formula & symmetry & theory & remark & result \\
\hline
Cr4Fe9Mg3O24 & P1 & r²SCAN & - & average volume per atom 9.9 Å³ per atom \\
CrRb2Br2Cl2 & Cmce & r2SCAN+U & the magnetic order is undecided & highest magnetic moment on any atom 3.48 Bohr magnetons; saturation magnetic polarisation Js 0.21 T; E(lowest non-FM order) − E(FM) 0.0 meV per magnetic atom \\
Sr2PdGe2O7 & C2/c & r²SCAN & - & D_calc 5.19 g/cm3; atomization energy per atom 5.10 eV per atom \\
VLaBa2O6 & Cmc21 & GGA-PBE & - & D_calc 4.93 g/cm3; energy above the lowest-energy combination of other phases 10 meV per atom; atomization energy per atom 6.19 eV per atom \\
EuRe4B4 & P42212 & r²SCAN & - & D_calc 13.40 g/cm3; energy above the lowest-energy combination of other phases -6 meV per atom; atomization energy per atom 6.69 eV per atom; density of states at the Fermi level 0.56 per eV per atom \\
MnNbSi & Pnma & r²SCAN & - & D_calc 6.90 g/cm3; energy above the lowest-energy combination of other phases -82 meV per atom; atomization energy per atom 5.39 eV per atom; density of states at the Fermi level 0.30 per eV per atom \\
CoAsS3 & Pnma & r2SCAN+rVV10 & the crystal is unstable & energy release (−ΔE) on reactive uptake of O2 4.78 eV per molecule \\
Ba3Zr3O12B2 & P-62m & r²SCAN & - & B0 137 GPa \\
BiSeBr (bismuth selenobromide) & Pnma & a fit to the RPA's screening (on r2SCAN's bands) & - & screening parameter 1.18 Å⁻¹ \\
Pb2MnSiO6 & C2/c & r2SCAN+U & - & highest magnetic moment on any atom 2.66 Bohr magnetons; saturation magnetic polarisation Js 0.26 T; E(lowest non-FM order) − E(FM) 1 meV per magnetic atom \\
Pt2Sc & Immm & r²SCAN & - & average volume per atom 16.6 Å³ per atom \\
CuLiNa2S2 & P4/nmm & r²SCAN & - & average volume per atom 16.9 Å³ per atom \\